Simulation summary

Mg3CdAs8 [C222] was studied in PET-OMAD-S (machine-learned potential), where its mean atomic volume equals 23.9 Å^3/atom.
Pt$_2$TiS$_3$Se$_3$ [#156] (-3% biaxial strain in the (0001) plane) was studied in TM, where its mean density of states in a window of roughly ±0.2 eV centred on E$_F$ equals 0.096 states/eV per atom.
Within PET-OMat-S (machine-learned potential), Mn$_3$Hg$_2$S$_2$Te$_3$ [#160] (remark: not the ground state) is found to have a modulus of rigidity (Hill average) of 11.31 GPa, a VRH-averaged elastic modulus E of 30.92 GPa, an elastic constant C$_{11}$ of 54.40 GPa, an elastic constant C$_{12}$ of 28.81 GPa, an elastic constant C$_{13}$ of 29.06 GPa and an elastic constant C$_{33}$ of 68.83 GPa.
In$_5$N$_2$PAs$_2$ [#160] was studied in PET-OMAD-S (machine-learned potential), where its elastic constant C$_{44}$ equals 21.91 GPa, its ν$_H$ equals 0.341, its Vickers hardness predicted by an empirical model equals 3.864 GPa, its aggregate compressional wave velocity V$_P$ equals 4.250 km/s, its transverse elastic wave velocity in the polycrystal equals 2.088 km/s and its Debye temperature (elastic) equals 248.6 K.